Calculations on a Co atom occupying a Hf lattice site in zircon-type HfSiO₄ (charge -3, spin 1, about C2v symmetry) with DD-PBE0 on HSE06 geometries yield a net unpaired spin on all cobalt atoms combined of 1.95 electrons, a net unpaired spin on all hafnium atoms combined of -0.01 electrons, a net unpaired spin on all oxygen atoms combined of 0.06 electrons and a net unpaired spin on all silicon atoms combined of 0.00 electrons.